Computed values

wurtzite gallium(III) arsenide; WC (remark: doubtful: it includes the strain energy of another functional's geometry); energy relative to the NiAs type structure -263.6 meV/atom